{"compound": "aqueous [Ge(HPO4)(OH)4]²⁻", "system": "trigonal bipyramidal, singlet, ligand bound by 1 phosphoryl O, protonated at phosphoryl O; ligand, in any protonation state: phosphate", "method": "B3LYP-D4/C-PCM with 12 explicit outer waters", "mean Ge–O_phosphoryl distance [Å]": 1.955, "mean germanium–oxygen distance for coordinated OH⁻ [Å]": 1.831, "number of H-bonds donated by the solute to the outer waters": 2, "hydrogen-bond number N_HB (donor: outer waters, acceptor: solute)": 9}